PET-OMat-S (machine-learned potential) run on InGa₂N₂Sb (Imm2, orthorhombic) finished: lowest optical phonon at the zone centre (negative if imaginary) = 60.35 cm⁻¹
GFN1-xTB (tight binding) run on rock salt TiN, +1% strain applied along the [001] axis finished: lowest optical phonon at the zone centre (negative if imaginary) = 264.0 cm⁻¹
PET-MAD-S 1.6 (machine-learned potential) run on In4NPAs2 (P-42m) finished: lowest optical phonon at the zone centre (negative if imaginary) = 62.27 cm⁻¹
PBE+D3(BJ) run on beta-InSe (P63/mmc), at 2 GPa finished: lowest optical phonon at the zone centre (negative if imaginary) = 23.75 cm⁻¹